Q: What does RPBE//r²SCAN+rVV10 give for the reaction N(g) → N(surface) on initially clean Ge(100)-p(2×2) with buckled dimers after adsorption of 6.3 N atoms per nm² (1.28 nm^2 surface supercell) (remark: r2SCAN+rVV10 missed its lab check on metals; a rebuilt layer, which a real surface needn't reach)?
A: The mean ΔE_rxn from zero up to this coverage is -4.53 eV.

Q: What does (RPA+rSE)@PBEsol//r²SCAN+rVV10 give for the reaction OH(surface) + HF(g) → F(surface) + H2O(g) on F-substituted a-HfO2, 6.7 of the initial 6.7 OH per nm² exchanged for F (1.20 nm^2 surface supercell) (remark: not checked against measurements; a rebuilt layer, which a real surface needn't reach; one patch of a glass that a learned potential made; rSE may overbind here)?
A: The mean ΔE_rxn from zero up to this coverage is -0.39 eV.

Task: estimate the rev-vdW-DF2//r²SCAN+rVV10 result for the reaction OH(surface) + HCl(g) → Cl(surface) + H2O(g) on hydroxylated (0001) surface of wurtzite ZnO with 5.6 nm⁻² bridging OH, after Cl-for-OH exchange of 1.8 nm⁻² (1.08 nm^2 surface supercell) (remark: not checked against measurements; a rebuilt layer, which a real surface needn't reach; the polar slab has an unscreened field).
Answer: mean ΔE_rxn from zero up to this coverage -1.09 eV and average ΔE of reaction over the coverage range from 0.9 per nm² to the present coverage -1.05 eV

Q: What does RPBE//r²SCAN+rVV10 give for the reaction 1/2 Cl2(g) → Cl(surface) on initially bare Mo(110), after adsorbing 1.2 Cl per nm² (0.84 nm² cell) (remark: r2SCAN+rVV10 missed its lab check)?
A: The mean ΔE_rxn from zero up to this coverage is -2.54 eV.

Q: What does RPBE//r²SCAN+rVV10 give for the reaction 1/2 F2(g) → F(surface) on Ru(0001) slab, initially bare, with F surface coverage of 4.0 atoms per square nanometre (0.76 nm^2 surface supercell) (remark: r2SCAN+rVV10 missed its lab check)?
A: The mean ΔE_rxn from zero up to this coverage is -2.74 eV and the average ΔE of reaction over the coverage range from 1.3 per nm² to the present coverage is -2.73 eV.

Q: What does (RPA+rSE)@PBEsol//r²SCAN+rVV10 give for the reaction HF(g) → HF(surface, split or whole) on initially clean α-MoO3(010) surface after adsorption of 1.5 HF molecules per nm² (1.29 nm^2 surface supercell) (remark: not checked against measurements; rSE may overbind here; the slab may be too thin)?
A: The mean ΔE_rxn from zero up to this coverage is -0.36 eV.

Q: What does rev-vdW-DF2//r²SCAN+rVV10 give for the reaction F(g) → F(surface) on Al(111) slab, initially bare, with F surface coverage of 21.8 atoms per square nanometre (0.83 nm^2 surface supercell) (remark: r2SCAN+rVV10 missed its lab check; a rebuilt layer, which a real surface needn't reach)?
A: The mean ΔE_rxn from zero up to this coverage is -5.74 eV.

Q: What does rev-vdW-DF2//r²SCAN+rVV10 give for the reaction HCl(g) → HCl(surface, split or whole) on initially bare (110)-oriented rutile SnO2 after a surface uptake of 1.6 × 10¹⁴ HCl/cm² (1.29 nm^2 surface supercell) (remark: not checked against measurements; sensitive to the slab's thickness)?
A: The mean ΔE_rxn from zero up to this coverage is -2.14 eV and the average ΔE of reaction over the coverage range from 0.8 per nm² to the present coverage is -2.17 eV.

Task: estimate the rev-vdW-DF2//r²SCAN+rVV10 result for the reaction 1/2 Cl2(g) → Cl(surface) on Cl-adsorbed cubic TaN(100) (θ = 7.8 Cl/nm², initially adsorbate-free surface) (0.77 nm^2 surface supercell) (remark: not checked against measurements; r2SCAN+rVV10's magnetism here may be an artefact; the starting surface has a lower form).
Answer: mean ΔE_rxn from zero up to this coverage -2.54 eV and average ΔE of reaction over the coverage range from 5.2 per nm² to the present coverage -2.23 eV

Q: What does HSE06//r²SCAN+rVV10 give for the reaction N(surface) + 3 HF(g) → 3 F(surface) + NH3(g) on initially bare AlN(10-10) after substitution of 2.2 N per nm², each by 3 F (0.93 nm^2 surface supercell) (remark: not checked against measurements)?
A: The mean ΔE_rxn from zero up to this coverage is -6.20 eV and the average ΔE of reaction over the coverage range from 1.1 per nm² to the present coverage is -5.75 eV.

Task: estimate the RPBE//r²SCAN+rVV10 result for the reaction O(surface) + Cl2(g) → 2 Cl(surface) + 1/2 O2(g) on clean rutile TiO2(110) surface after O → 2 Cl exchange at 0.9 O sites per nm² (1.15 nm^2 surface supercell) (remark: not checked against measurements; a rebuilt layer, which a real surface needn't reach; sensitive to the slab's thickness).
Answer: mean ΔE_rxn from zero up to this coverage -0.03 eV

Q: What does RPBE//r²SCAN+rVV10 give for the reaction OH(surface) + HF(g) → F(surface) + H2O(g) on (010) surface of β-Ga2O3, hydroxylated with 5.8 terminal and 5.8 bridging OH groups per nm², following replacement of 5.8 of these groups per nm² with fluorine atoms (1.37 nm^2 surface supercell) (remark: not checked against measurements)?
A: The mean ΔE_rxn from zero up to this coverage is -0.37 eV and the average ΔE of reaction over the coverage range from 2.9 per nm² to the present coverage is -0.26 eV.